{"formula": "Ta2Ag", "sg": "P-3m1", "xc": "DFT (PBEsol)", "elastic constant C13 [GPa]": 96.58, "elastic constant C33 [GPa]": 439.5, "elastic constant C44 [GPa]": 31.24, "unscreened plasma energy averaged over polarisation directions [eV]": 6.162, "intraband plasma frequency ω_p (E ∥ ab) [eV]": 4.418, "intraband plasma frequency ω_p (E ∥ c) [eV]": 8.652}
{"formula": "MgZn₂O₃", "sg": "I4̄m2, tetragonal", "case": "+4.5% axial strain in the [001] direction", "xc": "DFT (PBEsol)", "elastic constant C13 [GPa]": 116.9, "elastic constant C33 [GPa]": 178.7, "elastic constant C44 [GPa]": 65.49, "ΔE vs. the undeformed cell [meV atom⁻¹]": 4.102, "longitudinal stress in uniaxial tension (+) or compression (−) [GPa]": 2.896, "polycrystalline Poisson's ratio ν (Hill average)": 0.363}